Simulation summary

rVV10 predicts that rhombohedral H12N3OPSi6 (R3m) (remark: without LO-TO splitting) has an ω_max(Γ) of 2217 cm⁻¹.
AM05 gives In3Al3P4As2 (P3m1) (+3% biaxial strain in the (0001) plane, other dimensions held) a hole effective mass m_h* harmonically averaged over directions of 0.203 m_e.
PET-OMat-S (machine-learned potential) gives orthorhombic CoFe2Ni5 (Pmmm) (uniaxial strain ε = -2.4% along [001]) a mean atomic volume of 11 Å^3/atom.
EAM (force field) gives Ti3Al7 (C2/m) (-3.6% biaxial strain in the (001) plane) a mean atomic volume of 16 Å^3/atom.
PBEsol gives orthorhombic Cu3Ta (Pmmn) a formation energy per atom of 0.1 eV/atom.
PBEsol predicts that orthorhombic GeOSr3 (Pnma) (+2.4% [010] uniaxial strain, lateral dimensions fixed) has an energy relative to the unstrained structure of 4.050 meV per atom and an axial stress under uniaxial loading (tensile positive) of 2.114 GPa.
r2SCAN gives monoclinic S6Se2Sn3Ti (C2) (-1.6% biaxial strain parallel to (100)) a mean atomic volume of 23 Å^3/atom.
PBEsol predicts that orthorhombic Cd4S4TeZn (Imm2) (remark: doubtful) has a hole effective mass m_h* harmonically averaged over directions of 0.514 m_e.
PBEsol predicts that Na3Ag3As2 (R-3m) has a formation energy per atom of -0.3 eV/atom.
HSEsol gives C11b AlCr2 (6 GPa) a mean atomic volume of 12 Å^3/atom.
BEEF-vdW predicts that Mo3S4 (R-3) (-1.5% uniaxial strain along [1-100]) has an energy relative to the unstrained structure of 1.049 meV per atom and an axial stress under uniaxial loading (tensile positive) of -1.014 GPa.
HSE06 gives tetragonal Co2NbSi4Ta (P-4m2) (lattice parameters set to TaNbCo2Al4 values) an electronic density of states near the Fermi level (within about 0.2 eV) of 0.509 states/eV per atom.